orthorhombic Hg5S2Se3 in No. 44 | PET-MAD-S 1.6 (machine-learned potential) (remark: without LO-TO splitting) | highest zone-center phonon frequency: 257 cm-1
rhombohedral NaLaTe2 in No. 166 | PET-MAD-S 1.6 (machine-learned potential) | bulk modulus: 28 GPa
orthorhombic TaV2W2Mo in No. 38 | GAM | density of states within about 0.2 eV of the Fermi level: 0.956 states/eV per atom
tetragonal Ti2NbBi in No. 123 | PBEsol | elastic Debye temperature: 335.6 K
Pb2SnS3 in Immm, +1.5% biaxial strain in the (010) plane, other dimensions held | r²SCAN | energy relative to the unstrained cell: 5.414 meV/atom | mean in-plane stress, positive in tension: 2.131 GPa
AgPt2Ga in I4/mmm | HSE06 (remark: doubtful: it includes the strain energy of another functional's geometry) | formation energy: -0.44 eV/atom
MgLu2HfO6 in R3 | r²SCAN | shear modulus (Hill average): 77.05 GPa | Young's modulus (Hill average): 197.8 GPa | elastic constant C11: 293.1 GPa | elastic constant C12: 136.2 GPa | elastic constant C13: 86.92 GPa
orthorhombic Cs2Li4Br3Cl3 in No. 23 | PET-OMAD-S (machine-learned potential) | volume: 26.7 Å³/atom
Sc6Cu4AlIn in I4/mmm | PET-OMat-S (machine-learned potential) | volume: 18.5 Å³/atom
cubic WAl3 in No. 221, using the TiAl3 cell parameters | PBEsol (remark: without LO-TO splitting) | highest zone-center phonon frequency: 334 cm-1
CaZn2Ge2 in C2/m | MACE-MPA-0 (machine-learned potential) (remark: doubtful; without LO-TO splitting) | highest zone-center phonon frequency: 225 cm-1
hexagonal ZrTiAs2 in No. 187 | PET-OMat-S (machine-learned potential) | volume: 19.0 Å³/atom
rhombohedral Mg4HgSTe4 in No. 160 | BLYP (remark: doubtful: it includes the strain energy of another functional's geometry) | formation energy: -0.91 eV/atom
cubic LaNi4Cu in No. 216 | r²SCAN | calculated band gap: 0.00 eV; vs measured: LaNi4Cu (Haucke compound, P6/mmm): band gap 0 eV (a metal, no gap)
orthorhombic Si2GeSn in No. 42, uniaxial strain ∥ [001]: +0.5% | PBE0 (remark: doubtful: the k-mesh, or the interpolation on it, may be too coarse) | energy relative to the unstrained cell: 0.181 meV/atom | uniaxial stress, positive in tension: 0.555 GPa
orthorhombic PtRhCu2 in No. 65 | PET-OMat-S (machine-learned potential) | bulk modulus: 183 GPa
tetragonal Hf2Sn in No. 140 | LDA | density of states within about 0.2 eV of the Fermi level: 0.368 states/eV per atom
MoBr3 in R-3c | r2SCAN+rVV10 (remark: not the ground state) | formation energy: -0.90 eV/atom; vs measured: MoBr3 (phase not stated): formation enthalpy -284 kJ/mol (298 K)
CaCdSe2 in R-3m, on the lattice of CaMgSe2 | HSE06 | calculated band gap: 2.80 eV
Zn5AuCu2 in I4/mmm | r²SCAN | volume: 13.7 Å³/atom
rhombohedral In8As5Sb3 in No. 160 | HSE06 | calculated band gap: 0.00 eV
rhombohedral CdHgSeTe in No. 160, +1% isotropic strain within the (0001) plane | r²SCAN (remark: without LO-TO splitting) | highest zone-center phonon frequency: 167 cm-1
Zr3Sb2 in R-3m | PBEsol | volume: 24.0 Å³/atom
tetragonal TiNbS in No. 129 | r2SCAN+D3(BJ) | density of states within about 0.4 eV of the Fermi level: 0.590 states/eV per atom | highest zone-centre vibration of the computed cell: 360.9 cm⁻¹